{"compound": "Si migration along the Si⁰–Si¹⁺–O pathway at the Si(111)/SiO2 interface under -3.0% strain (model A, entry 19, Si–Si distance 2.30 Å, Si–O–Si angle 135°)", "method": "PET-MAD (a learned potential)", "defect formation energy E_form, taking the atom in crystalline silicon as the reference [eV]": 3.04, "migration barrier height ΔEm [eV]": 1.04}
{"compound": "Ge hopping along Si³⁺-O-Ge(for Si⁴⁺) at a Si(110)/SiO2 interface, model C (across 13: Si-O-Si 136°) at -11.0% strain", "method": "PET-MAD (a learned potential)", "defect formation energy E_form, taking the atom in crystalline silicon as the reference [eV]": 0.247, "reaction energy of the hop [eV]": 1.04}